Calculated properties

At the r2SCAN+rVV10 level, a 2-atom Nb cluster on Ru(0001), with a quarter layer of O in hcp hollows (2×2) (lowest form found, including any reaction with the surface) (remark: this method missed its lab check; it reacts with the surface, and a lower structure may well be missing; the slab's magnetism may be an artefact) shows a binding energy per atom against isolated adatoms (positive if bound) of 0.95 eV, an energy per atom relative to the bulk metal of -1.45 eV and a binding energy per atom against free atoms (positive if bound) of 8.21 eV.
According to r2SCAN+rVV10, Bi_4 cluster on the clean TaC(100) surface (most stable configuration found, no reaction with the surface) (remark: this method missed its lab check) has a binding energy per atom against isolated adatoms (positive if bound) of -0.20 eV, an energy to detach one atom as an isolated adatom of -0.10 eV, a binding energy per atom against free atoms (positive if bound) of 2.72 eV and an energy to split into adsorbed clusters of 2 and 2 atoms of -0.17 eV.
At the r2SCAN+rVV10 level, a 6-atom Mg cluster on α-cristobalite SiO2(101) with 4.9 F per nm² (lowest form found, unreacted with the surface) (remark: this method missed its lab check) shows a binding energy per atom against isolated adatoms (positive if bound) of 0.42 eV, an energy to detach one atom as an isolated adatom of 0.54 eV, an energy per atom relative to the bulk metal of 1.27 eV, a binding energy per atom against free atoms (positive if bound) of 0.54 eV, an energy to split into adsorbed clusters of 4 and 2 atoms of 0.84 eV and an energy to split into adsorbed clusters of 3 and 3 atoms of 1.43 eV.
According to rev-vdW-DF2, a 2-atom Au cluster on monolayer 1T-SnS2 (lowest form found, unreacted with the surface) (remark: the same calculation in r2SCAN+rVV10 missed its lab check; rests on an intact structure that is metastable against reacting with the surface) has a binding energy per atom against isolated adatoms (positive if bound) of 0.29 eV and an energy to detach one atom as an isolated adatom of 0.58 eV.
According to r2SCAN+rVV10, Pt_5 cluster on the clean RuAl(110) surface (most stable configuration found, no reaction with the surface) (remark: this method missed its lab check; a larger cell may hold a lower, longer shape; the program warned about an electronic state; the slab's magnetism may be an artefact) has a binding energy per atom against isolated adatoms (positive if bound) of 0.21 eV, an energy to detach one atom as an isolated adatom of 0.46 eV, an energy per atom relative to the bulk metal of 0.06 eV, a binding energy per atom against free atoms (positive if bound) of 6.05 eV and an energy to split into adsorbed clusters of 3 and 2 atoms of 0.57 eV.
At the r2SCAN+rVV10 level, Bi_5 on bare Si(100)-p(2×2) with tilted (buckled) dimers (most stable configuration found, no reaction with the surface) (remark: this method missed its lab check) shows a binding energy per atom against isolated adatoms (positive if bound) of 0.46 eV, an energy to detach one atom as an isolated adatom of 0.20 eV, a binding energy per atom against free atoms (positive if bound) of 3.18 eV and an energy to split into adsorbed clusters of 3 and 2 atoms of -0.70 eV.
At the HSE06+D3(BJ)//r2SCAN+rVV10 level, Bi_2 on bare Ge(100)-p(2×2) with tilted (buckled) dimers (most stable configuration found, no reaction with the surface) (remark: the same calculation in r2SCAN+rVV10 missed its lab check; may include a change of the surface itself) shows a binding energy per atom against isolated adatoms (positive if bound) of 0.65 eV and an energy to detach one atom as an isolated adatom of 1.30 eV.
At the rev-vdW-DF2 level, the Ni_3 cluster on H-terminated 4H-SiC(0001) (one H per top-layer Si atom) (most stable structure found, including reactions with the surface) (remark: the same calculation in r2SCAN+rVV10 missed its lab check; it reacts with the surface, and a lower structure may well be missing) shows a binding energy per atom against isolated adatoms (positive if bound) of 0.39 eV and an energy per atom relative to the bulk metal of 1.46 eV.
According to RPBE, an adsorbed 3-atom Mg cluster on the bare NiSi(010) surface, indexed in Pnma with the shortest axis as b (most stable configuration found, no reaction with the surface) (remark: the same calculation in r2SCAN+rVV10 missed its lab check; the thin slab distorts; the surface is metastable, as it has a lower form) has a binding energy per atom against isolated adatoms (positive if bound) of -0.03 eV, an energy to detach one atom as an isolated adatom of -0.06 eV, an energy per atom relative to the bulk metal of -0.63 eV and a binding energy per atom against free atoms (positive if bound) of 1.97 eV.
At the DFT (PBEsol) level, platinum cluster (n = 5) on a monolayer MoSe2 support (most stable configuration found, no reaction with the surface) (remark: the same calculation in r2SCAN+rVV10 missed its lab check) shows a binding energy per atom against isolated adatoms (positive if bound) of 0.82 eV, an energy to detach one atom as an isolated adatom of 1.14 eV, an energy per atom relative to the bulk metal of 2.17 eV and an energy to split into adsorbed clusters of 3 and 2 atoms of 2.52 eV.
According to r2SCAN+rVV10, Mg_4 on bare wz-ZnO(10-10) (most stable configuration found, no reaction with the surface) (remark: this method missed its lab check; rests on an intact structure that is metastable against reacting with the surface; the flat form isn't level) has a binding energy per atom against isolated adatoms (positive if bound) of -0.13 eV, an energy per atom relative to the bulk metal of -0.09 eV, a binding energy per atom against free atoms (positive if bound) of 1.91 eV and an energy to split into adsorbed clusters of 2 and 2 atoms of -0.87 eV.
At the HSE06+D3(BJ)//r2SCAN+rVV10 level, Ru_2 on clean monoclinic WO3(001) (most stable configuration found, no reaction with the surface) (remark: the same calculation in r2SCAN+rVV10 missed its lab check; an atom lies within the surface) shows a binding energy per atom against isolated adatoms (positive if bound) of 0.11 eV, an energy to detach one atom as an isolated adatom of 0.23 eV and a binding energy per atom against free atoms (positive if bound) of 3.02 eV.
According to r2SCAN+rVV10, Fe3 cluster on Cu(111) (most stable configuration found, no reaction with the surface) (remark: this method missed its lab check) has a binding energy per atom against isolated adatoms (positive if bound) of 0.50 eV, an energy to detach one atom as an isolated adatom of 1.16 eV, an energy per atom relative to the bulk metal of 1.37 eV and a binding energy per atom against free atoms (positive if bound) of 3.52 eV.
According to DFT (PBEsol), a 6-atom Pd cluster on Ir(111) (lowest form found, unreacted with the surface) (remark: the same calculation in r2SCAN+rVV10 missed its lab check; a larger cell may hold a lower, longer shape) has a binding energy per atom against isolated adatoms (positive if bound) of 0.35 eV, an energy to detach one atom as an isolated adatom of 0.55 eV, an energy per atom relative to the bulk metal of 0.13 eV, a binding energy per atom against free atoms (positive if bound) of 4.32 eV, an energy to split into adsorbed clusters of 4 and 2 atoms of 0.86 eV and an energy to split into adsorbed clusters of 3 and 3 atoms of 0.84 eV.
According to r2SCAN+rVV10, Bi_3 on clean rutile TiO2(110) (most stable configuration found, no reaction with the surface) (remark: this method missed its lab check; depends on the slab's thickness) has a binding energy per atom against isolated adatoms (positive if bound) of 1.16 eV, an energy to detach one atom as an isolated adatom of 2.01 eV and a binding energy per atom against free atoms (positive if bound) of 2.10 eV.
At the r2SCAN+rVV10 level, a 6-atom Mg cluster on bare β-Mo2N(001) (lowest form found, unreacted with the surface) (remark: this method missed its lab check; a larger cell may hold a lower, longer shape; the slab's magnetism may be an artefact) shows a binding energy per atom against isolated adatoms (positive if bound) of 0.37 eV, an energy to detach one atom as an isolated adatom of 0.35 eV, an energy per atom relative to the bulk metal of -0.42 eV, a binding energy per atom against free atoms (positive if bound) of 2.24 eV, an energy to split into adsorbed clusters of 4 and 2 atoms of 0.35 eV and an energy to split into adsorbed clusters of 3 and 3 atoms of 0.72 eV.
According to r2SCAN+rVV10, Ta_5 on bare CoSi2(111) terminated by a Si-Co-Si trilayer (most stable configuration found, no reaction with the surface) (remark: this method missed its lab check; a larger cell may hold a lower, longer shape) has a binding energy per atom against isolated adatoms (positive if bound) of -0.99 eV, an energy per atom relative to the bulk metal of 0.63 eV and a binding energy per atom against free atoms (positive if bound) of 7.67 eV.
According to HSE06+D3(BJ)//r2SCAN+rVV10, a 4-atom indium cluster supported on bare β-Si3N4(0001) (most stable configuration found, no reaction with the surface) (remark: the same calculation in r2SCAN+rVV10 missed its lab check; the surface is metastable, as it has a lower form) has a binding energy per atom against isolated adatoms (positive if bound) of 0.26 eV, a binding energy per atom against free atoms (positive if bound) of 3.33 eV and an energy to split into adsorbed clusters of 2 and 2 atoms of -0.41 eV.
According to RPBE, Fe_3 cluster on the bare TiSi2(001) surface of the C54 phase (most stable structure found, including reactions with the surface) (remark: the same calculation in r2SCAN+rVV10 missed its lab check; may include a change of the surface itself; it reacts with the surface, and a lower structure may well be missing; its magnetic state differs between methods; the thin slab distorts; the surface is metastable, as it has a lower form) has a binding energy per atom against isolated adatoms (positive if bound) of 0.14 eV, an energy per atom relative to the bulk metal of -0.29 eV and a binding energy per atom against free atoms (positive if bound) of 4.56 eV.
At the rev-vdW-DF2 level, Mn_4 cluster on the clean MgO(100) surface (most stable configuration found, no reaction with the surface) (remark: the same calculation in r2SCAN+rVV10 missed its lab check) shows a binding energy per atom against isolated adatoms (positive if bound) of 0.86 eV, an energy to detach one atom as an isolated adatom of 1.66 eV, a binding energy per atom against free atoms (positive if bound) of 1.72 eV and an energy to split into adsorbed clusters of 2 and 2 atoms of 2.28 eV.
According to DFT (PBEsol), Ag5 cluster on Rh(111) (most stable configuration found, no reaction with the surface) (remark: the same calculation in r2SCAN+rVV10 missed its lab check) has a binding energy per atom against isolated adatoms (positive if bound) of 0.25 eV, an energy to detach one atom as an isolated adatom of 0.39 eV, an energy per atom relative to the bulk metal of 0.05 eV, a binding energy per atom against free atoms (positive if bound) of 3.04 eV and an energy to split into adsorbed clusters of 3 and 2 atoms of 0.54 eV.
At the RPBE level, the Au_6 cluster on Mo(110) with a 1/2 ML (2×1) O overlayer in threefold hollows (most stable configuration found, no reaction with the surface) (remark: the same calculation in r2SCAN+rVV10 missed its lab check; a larger cell may hold a lower, longer shape) shows a binding energy per atom against isolated adatoms (positive if bound) of -0.02 eV, an energy to detach one atom as an isolated adatom of -0.23 eV, an energy per atom relative to the bulk metal of 0.26 eV, a binding energy per atom against free atoms (positive if bound) of 2.20 eV, an energy to split into adsorbed clusters of 4 and 2 atoms of -0.43 eV and an energy to split into adsorbed clusters of 3 and 3 atoms of -0.78 eV.
According to RPBE, Nb_6 cluster on the clean Ti-terminated TiN(111) surface (most stable configuration found, no reaction with the surface) (remark: the same calculation in r2SCAN+rVV10 missed its lab check; a larger cell may hold a lower, longer shape; the program warned about an electronic state; the slab's magnetism may be an artefact) has a binding energy per atom against isolated adatoms (positive if bound) of 0.81 eV and an energy to detach one atom as an isolated adatom of 1.04 eV.
At the DFT (PBEsol) level, Nb3 cluster on Al(111) (most stable configuration found, no reaction with the surface) (remark: the same calculation in r2SCAN+rVV10 missed its lab check) shows a binding energy per atom against isolated adatoms (positive if bound) of 1.53 eV, an energy to detach one atom as an isolated adatom of 2.18 eV and an energy per atom relative to the bulk metal of 1.65 eV.